Simulation summary

NaS2Zr [R3m, no. 160] was studied in DFT (PBEsol), where its density of states within about 0.2 eV of the Fermi energy equals 0.414 states/eV per atom and its Fermi velocity averaged over the Fermi surface equals 4.831 10⁵ m/s.

Within DFT (PBEsol), rutile tungsten dioxide [P42/mnm, no. 136] is found to have a density of states within about 0.2 eV of the Fermi energy of 0.293 states/eV per atom.

platinum dialuminide [P4/mmm, no. 123] was studied in LAK, where its density of states within about 0.2 eV of the Fermi energy equals 0.383 states/eV per atom and its Fermi velocity averaged over the Fermi surface equals 8.541 10⁵ m/s.

Within r2SCAN meta-GGA, TiAg [Pm-3m] (on the lattice of MgAg) is found to have a density of states within about 0.2 eV of the Fermi energy of 0.740 states/eV per atom, a Fermi velocity averaged over the Fermi surface of 3.677 10⁵ m/s, an electron spin polarization in an energy window around EF of 5.98 % and a largest local magnetic moment (spin contribution) of 0.740 Bohr magnetons.

Within r2SCAN meta-GGA, NiSiV [F-43m, no. 216] is found to have a density of states within about 0.2 eV of the Fermi energy of 1.145 states/eV per atom, a Fermi velocity averaged over the Fermi surface of 1.453 10⁵ m/s, an electron spin polarization in an energy window around EF of 96.08 % and a largest local magnetic moment (spin contribution) of 0.936 Bohr magnetons.

Within DFT-LDA, Nb2Ti7 [P-6m2, no. 187] (+1.6% uniaxial strain along [0001]) is found to have a density of states within about 0.2 eV of the Fermi energy of 1.318 states/eV per atom.

N4NbRu2V [Cm, no. 8] (+2.4% biaxial strain in the (001) plane) was studied in RPBE, where its density of states within about 0.2 eV of the Fermi energy equals 0.567 states/eV per atom.

Within LDA (VWN), antiperovskite Cr3GaN [Pm-3m] is found to have a density of states within about 0.2 eV of the Fermi energy of 1.001 states/eV per atom.

ordered CdS0.5Se0.5 [R-3m, no. 166] (-0.8% biaxial strain in the (0001) plane) was studied in DFT (PBEsol) (remark: doubtful: the average over energy may be far from the value at the Fermi level itself, and can even change the other way), where its density of states within about 0.2 eV of the Fermi energy equals 0.130 states/eV per atom.

CGeSi2 [Pmn21, no. 31] (-0.75% biaxial strain in the (001) plane) was studied in DFT (PBEsol), where its density of states within about 0.2 eV of the Fermi energy equals 0.145 states/eV per atom, its energy difference ΔE with respect to the unstrained lattice equals 1.267 meV per atom and its direction-averaged in-plane stress σip (positive for tension) equals -1.538 GPa.

C2HfSiV2 [P3m1, no. 156] was studied in r2SCAN meta-GGA, where its density of states within about 0.2 eV of the Fermi energy equals 0.596 states/eV per atom.

Within DFT-LDA, AlVZn2 [P4/mmm, no. 123] (-1% biaxial strain in the (100) plane) is found to have a density of states within about 0.2 eV of the Fermi energy of 0.312 states/eV per atom, a Fermi velocity averaged over the Fermi surface of 4.631 10⁵ m/s, an energy difference ΔE with respect to the unstrained lattice of 2.289 meV per atom and a direction-averaged in-plane stress σip (positive for tension) of -2.945 GPa.